Computed values

At the DFT-r2SCAN level, CaPdAl2Si (space group Fmm2) shows a bulk modulus of 92 GPa. According to PBEsol0+SOC, TaNbSnO6 (space group C2) has a volume of 12.6 Å³/atom. At the DFT-PBEsol level, a neutral Sc vacancy in ScMnGe (space group P31m) (27-atom cell, from the pure elements) shows a formation energy of 3.86 eV. According to DFT-HSE06, the (0001) surface of RhAl3 (space group P63/mmc) (11.6 Å thick film) has a work function of 3.95 eV. At the MACE-MPA-0 (machine-learned potential) level, a neutral sulfur monovacancy (V_S) (next to 6 Pb) in MgPb2S2Se (space group P3m1) (supercell size: 24 atoms, reference: pure elements) shows a formation energy of 2.05 eV. According to rVV10, HfPt4S4Se6 (space group C2/m) has a volume of 21.7 Å³/atom. According to DFT-r2SCAN, the (10-10) surface of HfCuZn (space group P-62m) (17.5 Å film) has a density of states within about 0.2 eV of the Fermi level of 0.671 states/eV per atom. At the DFT-r2SCAN level, a (100) film of Ta4N5 (about 14 Å thick, with C for the outermost N) shows a calculated band gap of 0.00 eV.